Relaxed structures from a DFT study of the bcc Mo(110) / ThSi2-type LaSi2(100) junction

They can include metastable forms and reference structures, such as a clean host or a free molecule. Learned potentials proposed many of the starting structures, and made any amorphous part.

The stack (31 La, 130 Mo and 62 Si atoms, net moment 3 μB), relaxed in r2SCAN under constraints:
223
Lattice="13.0601 0 0 -4.4807 13.8725 0 0 0 34" pbc="T T F"
Mo 6.53 0 6.5
Mo 3.846 0.534 6.5
Mo 1.162 1.067 6.5
Mo 11.538 1.601 6.5
Mo 8.855 2.134 6.5
Mo 6.171 2.668 6.5
Mo 3.487 3.201 6.5
Mo 0.803 3.735 6.5
Mo 11.179 4.268 6.5
Mo 8.495 4.802 6.5
Mo 5.811 5.336 6.5
Mo 3.127 5.869 6.5
Mo 0.444 6.403 6.5
Mo -2.24 6.936 6.5
Mo 8.136 7.47 6.5
Mo 5.452 8.003 6.5
Mo 2.768 8.537 6.5
Mo 0.084 9.07 6.5
Mo -2.6 9.604 6.5
Mo 7.776 10.138 6.5
Mo 5.093 10.671 6.5
Mo 2.409 11.205 6.5
Mo -0.275 11.738 6.5
Mo -2.959 12.272 6.5
Mo 7.417 12.805 6.5
Mo 4.733 13.339 6.5
Mo 0 0 8.737
Mo 10.376 0.534 8.737
Mo 7.692 1.067 8.737
Mo 5.008 1.601 8.737
Mo 2.325 2.134 8.737
Mo -0.359 2.668 8.737
Mo 10.017 3.201 8.737
Mo 7.333 3.735 8.737
Mo 4.649 4.268 8.737
Mo 1.965 4.802 8.737
Mo -0.719 5.336 8.737
Mo 9.657 5.869 8.737
Mo 6.974 6.403 8.737
Mo 4.29 6.936 8.737
Mo 1.606 7.47 8.737
Mo -1.078 8.003 8.737
Mo 9.298 8.537 8.737
Mo 6.614 9.07 8.737
Mo 3.93 9.604 8.737
Mo 1.246 10.138 8.737
Mo -1.437 10.671 8.737
Mo 8.939 11.205 8.737
Mo 6.255 11.738 8.737
Mo 3.571 12.272 8.737
Mo 0.887 12.805 8.737
Mo -1.797 13.339 8.737
Mo 3.859 0.524 10.978
Mo 1.165 1.067 10.965
Mo 11.529 1.607 10.965
Mo 8.84 2.134 10.971
Mo 6.171 2.669 10.967
Mo 3.502 3.205 10.972
Mo 0.81 3.73 10.968
Mo 11.176 4.274 10.968
Mo 8.483 4.814 10.983
Mo 5.808 5.34 10.988
Mo 3.122 5.873 10.972
Mo 0.438 6.401 10.978
Mo 10.81 6.942 10.973
Mo 8.128 7.477 10.975
Mo 5.453 8.007 10.982
Mo 2.774 8.529 10.981
Mo 0.089 9.064 10.975
Mo -2.599 9.603 10.982
Mo 7.773 10.138 10.98
Mo 5.095 10.673 10.985
Mo 2.414 11.195 10.981
Mo -0.267 11.728 10.969
Mo -2.953 12.269 10.964
Mo 7.421 12.808 10.974
Mo 4.741 13.332 10.967
Mo 2.058 13.867 10.982
Mo 13.056 0.01 13.159
Mo 10.395 0.557 13.207
Mo 7.69 1.045 13.187
Mo 5.04 1.592 13.236
Mo 2.343 2.123 13.18
Mo -0.362 2.671 13.192
Mo 9.998 3.214 13.176
Mo 7.307 3.748 13.241
Mo 4.656 4.287 13.192
Mo 1.943 4.779 13.213
Mo -0.723 5.332 13.17
Mo 9.606 5.867 13.193
Mo 6.945 6.415 13.237
Mo 4.269 6.936 13.23
Mo 1.588 7.46 13.224
Mo -1.105 7.985 13.217
Mo 9.3 8.556 13.222
Mo 6.622 9.071 13.219
Mo 3.941 9.595 13.215
Mo 1.255 10.116 13.197
Mo -1.428 10.657 13.184
Mo 8.962 11.225 13.207
Mo 6.27 11.745 13.217
Mo 3.594 12.267 13.226
Mo 0.919 12.788 13.224
Mo -1.747 13.347 13.177
Mo 1.147 1.069 15.281
Mo 8.754 2.085 15.328
Mo 3.593 3.249 15.33
Mo 11.186 4.273 15.29
Mo -2.957 12.296 15.348
Mo 3.843 0.468 15.45
Mo 11.511 1.639 15.44
Mo 6.171 2.665 15.436
Mo 0.831 3.701 15.439
Mo 8.492 4.849 15.449
Mo 3.134 5.877 15.42
Mo 0.397 6.319 15.444
Mo 10.805 6.894 15.4
Mo 0.072 9.068 15.446
Mo 7.761 10.152 15.437
Mo 2.411 11.135 15.432
Mo -0.271 11.723 15.368
Mo 7.438 12.901 15.438
Mo 4.726 13.326 15.427
Mo 6.541 0.003 15.514
Mo 5.815 5.357 15.54
Mo 8.198 7.496 15.462
Mo 5.481 8.054 15.468
Mo 2.76 8.523 15.482
Mo -2.605 9.606 15.485
Mo 5.096 10.671 15.501
Si 2.505 2.019 17.09
Si 9.845 3.295 17.096
Si 8.82 11.475 17.336
Si 6.778 6.887 17.439
Si 4.204 6.997 17.416
Si 1.582 7.14 17.436
Si -1.146 7.91 17.405
Si 3.654 12.186 17.418
Si 1.145 12.326 17.367
Si 6.294 12.023 17.458
Si 9.137 8.851 17.583
Si 6.516 9.454 17.619
Si 1.355 9.649 17.612
Si 3.905 9.602 17.602
La -1.41 11.008 18.076
La 0.433 0.546 18.436
La -1.162 4.811 18.419
La 9.433 0.794 18.546
La 5.033 1.066 18.52
La 7.313 4.221 18.52
La 2.925 4.499 18.556
La 2.851 7.842 20.293
La 5.011 11.291 20.291
La 7.269 7.776 20.389
Si -1.601 13.531 20.429
Si 11.618 2.089 20.499
Si 0.724 3.166 20.483
Si 9.458 5.513 20.497
Si 2.862 2.039 20.626
Si 7.286 2.061 20.619
Si 5.064 3.208 20.618
Si 9.473 3.172 20.647
Si 5.092 5.547 20.598
La -1.482 7.804 20.606
La 9.233 11.276 20.632
La 0.757 11.384 20.588
Si 2.815 13.608 20.603
Si 0.768 5.531 20.661
Si 7.093 13.594 20.663
Si 5.024 8.99 22.509
Si 0.699 9.023 22.593
Si 9.37 8.976 22.633
Si -1.507 10.107 22.62
Si 2.876 10.1 22.563
Si 7.162 10.072 22.593
Si -1.552 12.46 22.648
La 0.728 0.883 22.697
La 5.087 0.883 22.716
La 9.458 0.886 22.741
La 2.894 4.348 22.729
La 7.26 4.356 22.725
La 11.627 4.353 22.705
Si 9.417 6.632 22.67
Si 0.714 6.686 22.733
Si 5.055 6.66 22.706
Si 2.835 12.445 22.709
Si 7.148 12.417 22.731
Si 2.917 2.052 24.808
Si 7.27 2.052 24.808
Si 11.623 2.052 24.808
Si 0.732 3.17 24.808
Si 5.085 3.17 24.808
Si 9.439 3.17 24.808
Si 0.707 5.521 24.808
Si 5.06 5.521 24.808
Si 9.413 5.521 24.808
La -1.485 7.813 24.808
La 2.869 7.813 24.808
La 7.222 7.813 24.808
La 0.653 11.281 24.808
La 5.006 11.281 24.808
La 9.36 11.281 24.808
Si -1.539 13.574 24.808
Si 2.815 13.574 24.808
Si 7.168 13.574 24.808
La 0.756 0.877 26.984
La 5.109 0.877 26.984
La 9.462 0.877 26.984
La 2.893 4.345 26.984
La 7.247 4.345 26.984
La 11.6 4.345 26.984
Si 0.702 6.638 26.984
Si 5.055 6.638 26.984
Si 9.408 6.638 26.984
Si 0.676 8.989 26.984
Si 5.03 8.989 26.984
Si 9.383 8.989 26.984
Si -1.508 10.106 26.984
Si 2.845 10.106 26.984
Si 7.198 10.106 26.984
Si -1.534 12.457 26.984
Si 2.82 12.457 26.984
Si 7.173 12.457 26.984

One of the parted halves (130 Mo atoms), relaxed in r2SCAN with the first 52 atoms held:
130
Lattice="13.0601 0 0 -4.4807 13.8725 0 0 0 34" pbc="T T F"
Mo 6.53 0 6.5
Mo 3.846 0.534 6.5
Mo 1.162 1.067 6.5
Mo 11.538 1.601 6.5
Mo 8.855 2.134 6.5
Mo 6.171 2.668 6.5
Mo 3.487 3.201 6.5
Mo 0.803 3.735 6.5
Mo 11.179 4.268 6.5
Mo 8.495 4.802 6.5
Mo 5.811 5.336 6.5
Mo 3.127 5.869 6.5
Mo 0.444 6.403 6.5
Mo -2.24 6.936 6.5
Mo 8.136 7.47 6.5
Mo 5.452 8.003 6.5
Mo 2.768 8.537 6.5
Mo 0.084 9.07 6.5
Mo -2.6 9.604 6.5
Mo 7.776 10.138 6.5
Mo 5.093 10.671 6.5
Mo 2.409 11.205 6.5
Mo -0.275 11.738 6.5
Mo -2.959 12.272 6.5
Mo 7.417 12.805 6.5
Mo 4.733 13.339 6.5
Mo 0 0 8.737
Mo 10.376 0.534 8.737
Mo 7.692 1.067 8.737
Mo 5.008 1.601 8.737
Mo 2.325 2.134 8.737
Mo -0.359 2.668 8.737
Mo 10.017 3.201 8.737
Mo 7.333 3.735 8.737
Mo 4.649 4.268 8.737
Mo 1.965 4.802 8.737
Mo -0.719 5.336 8.737
Mo 9.657 5.869 8.737
Mo 6.974 6.403 8.737
Mo 4.29 6.936 8.737
Mo 1.606 7.47 8.737
Mo -1.078 8.003 8.737
Mo 9.298 8.537 8.737
Mo 6.614 9.07 8.737
Mo 3.93 9.604 8.737
Mo 1.246 10.138 8.737
Mo -1.437 10.671 8.737
Mo 8.939 11.205 8.737
Mo 6.255 11.738 8.737
Mo 3.571 12.272 8.737
Mo 0.887 12.805 8.737
Mo -1.797 13.339 8.737
Mo 6.531 0.001 10.973
Mo 3.846 0.533 10.973
Mo 1.163 1.068 10.973
Mo 11.538 1.6 10.973
Mo 8.856 2.135 10.973
Mo 6.17 2.667 10.973
Mo 3.487 3.202 10.973
Mo 0.802 3.734 10.973
Mo 11.18 4.269 10.973
Mo 8.495 4.802 10.973
Mo 5.812 5.336 10.973
Mo 3.127 5.869 10.973
Mo 0.444 6.403 10.973
Mo -2.241 6.936 10.973
Mo 8.137 7.471 10.973
Mo 5.451 8.003 10.973
Mo 2.769 8.538 10.973
Mo 0.084 9.07 10.973
Mo -2.599 9.605 10.973
Mo 7.776 10.137 10.973
Mo 5.093 10.672 10.973
Mo 2.408 11.204 10.973
Mo -0.274 11.739 10.973
Mo -2.96 12.271 10.973
Mo 7.418 12.806 10.973
Mo 4.733 13.338 10.973
Mo 0.001 0.001 13.219
Mo 10.376 0.533 13.219
Mo 7.693 1.068 13.218
Mo 5.008 1.6 13.219
Mo 2.325 2.135 13.219
Mo -0.359 2.668 13.219
Mo 10.018 3.202 13.218
Mo 7.333 3.735 13.218
Mo 4.65 4.269 13.218
Mo 1.965 4.802 13.219
Mo -0.718 5.336 13.218
Mo 9.657 5.869 13.218
Mo 6.974 6.403 13.218
Mo 4.29 6.936 13.219
Mo 1.606 7.47 13.219
Mo -1.078 8.003 13.218
Mo 9.299 8.537 13.218
Mo 6.614 9.07 13.218
Mo 3.931 9.604 13.219
Mo 1.246 10.138 13.219
Mo -1.437 10.672 13.218
Mo 8.939 11.205 13.218
Mo 6.255 11.738 13.218
Mo 3.571 12.271 13.219
Mo 0.888 12.806 13.219
Mo -1.797 13.339 13.218
Mo 6.531 0.001 15.352
Mo 3.846 0.533 15.351
Mo 1.163 1.068 15.352
Mo 11.538 1.6 15.352
Mo 8.857 2.135 15.351
Mo 6.172 2.668 15.351
Mo 3.488 3.203 15.352
Mo 0.802 3.734 15.352
Mo 11.18 4.268 15.351
Mo 8.495 4.802 15.351
Mo 5.813 5.337 15.352
Mo 3.128 5.869 15.351
Mo 0.444 6.403 15.351
Mo 10.819 6.935 15.351
Mo 8.137 7.471 15.352
Mo 5.452 8.003 15.351
Mo 2.769 8.537 15.351
Mo 0.083 9.07 15.352
Mo -2.598 9.604 15.351
Mo 7.777 10.137 15.351
Mo 5.094 10.672 15.351
Mo 2.408 11.204 15.351
Mo -0.275 11.739 15.351
Mo -2.96 12.272 15.351
Mo 7.418 12.806 15.351
Mo 4.733 13.339 15.351

One of the parted halves (30 La and 60 Si atoms), relaxed in r2SCAN with the first 36 atoms held:
90
Lattice="13.0601 0 0 -4.4807 13.8725 0 0 0 34" pbc="T T F"
Si 1.271 1.647 24.783
Si 5.625 1.647 24.783
Si 9.978 1.647 24.783
Si 3.44 2.764 24.783
Si 7.794 2.764 24.783
Si 12.147 2.764 24.783
Si -0.938 5.115 24.783
Si 3.415 5.115 24.783
Si 7.768 5.115 24.783
La 1.223 7.408 24.783
La 5.577 7.408 24.783
La 9.93 7.408 24.783
La -0.992 10.876 24.783
La 3.361 10.876 24.783
La 7.714 10.876 24.783
Si -3.184 13.168 24.783
Si 1.169 13.168 24.783
Si 5.523 13.168 24.783
La 3.464 0.472 26.959
La 7.817 0.472 26.959
La 12.17 0.472 26.959
La 1.248 3.939 26.959
La 5.601 3.939 26.959
La 9.955 3.939 26.959
Si -0.944 6.232 26.959
Si 3.41 6.232 26.959
Si 7.763 6.232 26.959
Si -0.969 8.583 26.959
Si 3.385 8.583 26.959
Si 7.738 8.583 26.959
Si 1.2 9.7 26.959
Si 5.553 9.7 26.959
Si 9.907 9.7 26.959
Si -3.179 12.051 26.959
Si 1.175 12.051 26.959
Si 5.528 12.051 26.959
Si -0.966 8.602 18.307
Si 3.387 8.603 18.308
Si 7.74 8.602 18.307
Si 1.197 9.682 18.307
Si 5.55 9.681 18.307
Si 9.904 9.681 18.307
Si -0.939 6.277 18.389
Si 3.414 6.279 18.39
Si 7.767 6.278 18.389
Si -3.183 12.005 18.389
Si 1.171 12.007 18.387
Si 5.524 12.005 18.389
La 3.466 0.281 18.552
La 7.82 0.282 18.551
La 12.173 0.281 18.552
La 1.246 4.13 18.552
La 5.599 4.13 18.552
La 9.952 4.13 18.552
Si 1.273 1.639 20.425
Si 5.626 1.638 20.425
Si 9.979 1.638 20.424
Si 3.439 2.772 20.425
Si 7.792 2.773 20.424
Si 12.145 2.773 20.425
Si -0.937 5.122 20.542
Si 3.417 5.121 20.542
Si 7.77 5.122 20.542
Si -3.185 13.162 20.542
Si 1.168 13.162 20.541
Si 5.521 13.162 20.542
La 1.223 7.418 20.55
La 5.577 7.418 20.551
La 9.93 7.418 20.55
La -0.992 10.866 20.55
La 3.361 10.866 20.55
La 7.714 10.865 20.55
La 3.461 0.505 22.631
La 7.814 0.506 22.63
La 12.167 0.506 22.63
La 1.251 3.906 22.631
La 5.604 3.905 22.63
La 9.958 3.905 22.63
Si -0.941 6.253 22.667
Si 3.412 6.253 22.667
Si 7.766 6.253 22.667
Si -0.97 8.606 22.672
Si 3.384 8.606 22.672
Si 7.737 8.606 22.672
Si 1.201 9.678 22.672
Si 5.554 9.678 22.672
Si 9.908 9.678 22.672
Si -3.181 12.03 22.667
Si 1.172 12.03 22.667
Si 5.525 12.03 22.667

One of the parted halves (30 La and 60 Si atoms, net moment 5.3 μB), relaxed in r2SCAN with the first 36 atoms held:
90
Lattice="13.0601 0 0 -4.4807 13.8725 0 0 0 34" pbc="T T F"
Si 1.271 1.647 24.783
Si 5.625 1.647 24.783
Si 9.978 1.647 24.783
Si 3.44 2.764 24.783
Si 7.794 2.764 24.783
Si 12.147 2.764 24.783
Si -0.938 5.115 24.783
Si 3.415 5.115 24.783
Si 7.768 5.115 24.783
La 1.223 7.408 24.783
La 5.577 7.408 24.783
La 9.93 7.408 24.783
La -0.992 10.876 24.783
La 3.361 10.876 24.783
La 7.714 10.876 24.783
Si -3.184 13.168 24.783
Si 1.169 13.168 24.783
Si 5.523 13.168 24.783
La 3.464 0.472 26.959
La 7.817 0.472 26.959
La 12.17 0.472 26.959
La 1.248 3.939 26.959
La 5.601 3.939 26.959
La 9.955 3.939 26.959
Si -0.944 6.232 26.959
Si 3.41 6.232 26.959
Si 7.763 6.232 26.959
Si -0.969 8.583 26.959
Si 3.385 8.583 26.959
Si 7.738 8.583 26.959
Si 1.2 9.7 26.959
Si 5.553 9.7 26.959
Si 9.907 9.7 26.959
Si -3.179 12.051 26.959
Si 1.175 12.051 26.959
Si 5.528 12.051 26.959
Si -0.966 8.599 18.312
Si 3.388 8.599 18.312
Si 7.741 8.599 18.313
Si 1.197 9.684 18.311
Si 5.55 9.684 18.31
Si 9.904 9.684 18.312
Si -0.94 6.27 18.379
Si 3.413 6.269 18.378
Si 7.767 6.27 18.38
Si -3.182 12.013 18.38
Si 1.171 12.013 18.38
Si 5.524 12.013 18.379
La 3.466 0.317 18.512
La 7.819 0.316 18.513
La 12.173 0.316 18.512
La 1.245 4.095 18.512
La 5.599 4.095 18.512
La 9.952 4.094 18.512
Si 1.272 1.64 20.432
Si 5.626 1.64 20.431
Si 9.978 1.64 20.432
Si 3.44 2.771 20.432
Si 7.793 2.771 20.432
Si 12.146 2.771 20.432
Si -0.937 5.118 20.529
Si 3.417 5.118 20.528
Si 7.77 5.118 20.529
La 1.223 7.414 20.542
La 5.576 7.414 20.542
La 9.93 7.415 20.542
La -0.992 10.869 20.542
La 3.362 10.869 20.542
La 7.714 10.869 20.542
Si -3.185 13.166 20.529
Si 1.168 13.166 20.529
Si 5.521 13.166 20.529
La 3.461 0.505 22.63
La 7.814 0.505 22.63
La 12.167 0.505 22.63
La 1.251 3.906 22.63
La 5.605 3.906 22.63
La 9.958 3.906 22.63
Si -0.941 6.25 22.659
Si 3.413 6.25 22.659
Si 7.766 6.25 22.659
Si -0.971 8.605 22.666
Si 3.382 8.604 22.665
Si 7.736 8.604 22.666
Si 1.202 9.679 22.666
Si 5.555 9.679 22.665
Si 9.909 9.679 22.666
Si -3.182 12.034 22.659
Si 1.172 12.034 22.659
Si 5.525 12.034 22.659
